DFT results

At the DFT (PBEsol) level, Ti2MoAl (P4/mmm) shows a ΔE_f of -0.35 eV/atom.
According to SCAN, BaZrN2 (I-42d, tetragonal) has a V/N of 19.4 Å³/atom.
At the DFT (r2SCAN) level, Zn3Ag3Al2 (P-62m) shows a V/N of 16.1 Å³/atom.
According to DFT (PBEsol), MgNi2In (P6_3/mmc, hexagonal) (remark: without LO-TO splitting) has a highest optical phonon frequency at Γ of 320 cm⁻¹.
According to DFT (r2SCAN), SrCa2O3 (P-3m1, trigonal) has an electron band mass of 0.55 m_0.
At the DFT (LDA) level, ordered Sr0.5Ba0.5 (Pm-3m, cubic) shows an average DOS within approximately ±0.2 eV of the Fermi level of 1.259 states/eV per atom, a Fermi velocity averaged over the Fermi surface of 3.020 10⁵ m/s, a Drude plasma energy ħω_p averaged over directions of 2.967 eV and a directionally averaged resistivity–mean free path product of 26.94 10⁻¹⁶ Ω m².
According to MS0, MgZn2S3 (I-4m2, tetragonal) has a calculated bandgap energy of 3.17 eV.
According to rVV10, SnPtS2Se2 (C2/m) has a ΔE_f of -0.39 eV/atom.
According to vdW-DF2, SrPdAg4 (F-43m, cubic) has an average DOS within approximately ±0.2 eV of the Fermi level of 0.280 states/eV per atom.
According to rVV10, InGeS3 (C2/m, monoclinic) (under biaxial strain of -3% in the (001) plane) (remark: doubtful: this method may have relaxed the cell to another structure than the given one) has a lowest zone-centre optic mode frequency (negative when imaginary) of 34.61 cm⁻¹.
According to DFT (PBEsol), TiIr2In (Fm-3m, cubic) has a ΔE_f of -0.46 eV/atom.
At the N12 level, InCu2Ga3O6 (C2/m, monoclinic) (remark: doubtful: the cell and its end members may not have kept one structure) shows a ΔE_mix vs. R-3m CuGaO2 and R-3m InGaO2 of 85.50 meV per atom.
According to DFT (PBEsol), Ga7P5As2 (R3m) has a hole effective mass m_h* harmonically averaged over directions of 0.204 m_0, a VRH shear modulus G of 50.00 GPa, an E_Hill of 124.2 GPa, a C11 of 155.2 GPa and a C12 of 47.10 GPa.
According to LDA+SOC, MoSi2-type Ti2Zn (I4/mmm) has an average DOS within approximately ±0.2 eV of the Fermi level of 1.097 states/eV per atom and a Fermi velocity averaged over the Fermi surface of 2.601 10⁵ m/s.
According to DFT (PBEsol), ordered Rb2Se0.5Te0.5 (R-3m, rhombohedral) (under biaxial strain of -3.6% in the (11-20) plane) (remark: without LO-TO splitting) has a highest optical phonon frequency at Γ of 116 cm⁻¹.
According to DFT (PBEsol), MgPtSi (F-43m) has a ΔE_f of -0.60 eV/atom.
At the vdW-DF3-opt1 level, ordered CdSe0.5Te0.5 (Pmmn, orthorhombic) shows an average DOS within approximately ±0.2 eV of the Fermi level of 0.363 states/eV per atom.
At the DFT (PBEsol) level, Sc4Pd3PtBi4 (P-43m, cubic) (remark: without LO-TO splitting) shows a highest optical phonon frequency at Γ of 223 cm⁻¹.
According to DFT (LDA), VWSe3Te (P3m1, trigonal) has an average DOS within approximately ±0.2 eV of the Fermi level of 0.444 states/eV per atom, a DOS spin polarization near E_F of 0.85 % and a maximum local spin moment of 0.587 μB.
At the hybrid DFT (HSE06) level, zircon-type LuPO4 (I41/amd) shows a calculated E_g^dir of 8.033 eV. When it is measured, the band gap is 8.3 eV.
According to r2SCAN+rVV10, Ca3GaO (Pm-3m, cubic) (under biaxial strain of +1.6% in the (001) plane) (remark: doubtful: the k-mesh, or the interpolation on it, may be too coarse) has a V/N of 22.1 Å³/atom.
According to PET-OMat-S (machine-learned potential), Sr4CdHgAs4 (Cm) (-0.5% biaxial strain in the (001) plane) has a lowest zone-centre optic mode frequency (negative when imaginary) of 45.39 cm⁻¹.
According to DFT (PBEsol), Hf2SnTe3H6 (Cm) has a V/N of 14.4 Å³/atom.
According to DFT (PBEsol), CdZnIn4O8 (R3m, rhombohedral) (under biaxial strain of -0.8% in the (0001) plane) has a V/N of 13.1 Å³/atom.
According to PET-OMat-S (machine-learned potential), InBiS2 (P2/c, monoclinic) (remark: without LO-TO splitting) has a highest optical phonon frequency at Γ of 322 cm⁻¹.
At the DFT (r2SCAN) level, Ru2Co2Ni (P2/m) (-3% biaxial strain in the (001) plane) (remark: without LO-TO splitting) shows a highest optical phonon frequency at Γ of 281 cm⁻¹.
According to DFT (r2SCAN), ErLuV2O8 (I-4, tetragonal) has a V/N of 11.5 Å³/atom.
At the DFT (PBEsol) level, Mo3Al5 (Cmmm) shows an average DOS within approximately ±0.2 eV of the Fermi level of 0.663 states/eV per atom, a VRH shear modulus G of 74.72 GPa, an E_Hill of 194.9 GPa, a Hill-averaged Poisson ratio of 0.304, a longitudinal wave velocity of the polycrystalline aggregate of 6.705 km/s and a polycrystalline transverse sound velocity of 3.557 km/s.
At the optB88-vdW level, YIn2Al (P4/mmm) shows a V/N of 23.5 Å³/atom.
According to DFT (PBEsol), Ag2HgGeS4 (I-42m) (remark: without LO-TO splitting) has a highest optical phonon frequency at Γ of 363 cm⁻¹.
At the DFT (r2SCAN) level, Pb4SSeTe2 (R3m, rhombohedral) shows an electron band mass of 0.67 m_0.
At the DFT (PBEsol) level, IrAgCuGa (F-43m) shows a V/N of 13.9 Å³/atom.